PBE gives Ti2GeO6 in C2 (remark: doubtful) a mean electron effective mass of 1.79 m_e.